At the PBE+D3(BJ) level, a 2D sheet of Bi2Sb2Se3TeS2 (space group Pm, no. 6) (2 layers) (remark: doubtful) shows a conduction band minimum below the vacuum level of 4.99 eV.